| Formula | Method | Remark | Thermochemical reaction threshold ΔE(0 K) [eV] |
|---|---|---|---|
| dissociative electron attachment to gas-phase SnCl$_3$(OCH$_2$CF$_3$) yielding SnCl$_2$(OCH$_2$CF$_3$)⁻ + Cl | r²SCAN-D4//ωB97X-D3(BJ) | not checked against measurements | -0.58 |
| gas-phase ion-pair formation e⁻ + SiMe3(NHMe) → SiMe3⁻ + NHMe⁺ (rearranged) + e⁻ | r²SCAN-D4//ωB97X-D3(BJ) | not checked against measurements | 9.51 |